When a surface Ti atom (bonded to 5 O, and to Cl of the adsorbate; 0.8 Å below the adsorbate-free surface's top heavy atom; one of 3 alike) beside intact adsorbed ZrCl4 on clean anatase TiO2(101) (surface concentration Γ = 0.86 nm⁻²) is calculated with r2SCAN ΔSCF on r2SCAN+rVV10 geometries (remark: its lab check passed, but had no case like this; less sure for a transition metal in a compound), the Ti 2p3/2 CLS in the initial-state approximation, relative to the substrate peak is 0.00 eV.